Calculated properties

TaWTi2N4 (space group P3m1, trigonal)
functional: DFT (PBEsol)
density of states N(E) averaged over approximately E_F ± 0.4 eV: 0.401 states/eV per atom

Mg3SbBi (space group P3m1, trigonal), -1.6% equibiaxial strain in (0001)
functional: DFT (PBE)
elastic strain energy: 3.665 meV atom⁻¹
half-trace of the in-plane stress tensor (compression negative): -1.499 GPa